According to r²SCAN, BiRhTeO$_6$ in P$\bar{3}$1c has a calculated smallest direct gap of 1.52 eV and a calculated band gap with SOC of 1.22 eV.